DFT results

When beta-cristobalite SiO2 (space group I-42d, no. 122) is calculated with PET-OMAD-S (machine-learned potential), the average lattice thermal conductivity at 300 K is 10.54 W m⁻¹ K⁻¹, the phonon thermal conductivity perpendicular to the c-axis at 300 K is 10.93 W m⁻¹ K⁻¹, the lattice thermal conductivity κ_L along c at 300 K is 9.756 W m⁻¹ K⁻¹ and the Tr(κ_L)/3 at 300 K with zero isotopic mass variance is 10.55 W m⁻¹ K⁻¹. Measurements on SiO2 (amorphous, fused silica) find a thermal conductivity of 1.4 W/(m K) (bulk). Measurements on SiO2 (quartz, P3121) find a thermal conductivity of 12 W/(m K) (along c, normal conditions). Measurements on SiO2 (α) find a thermal conductivity of 6.8 W/(m K) (in the basal plane, 300 K).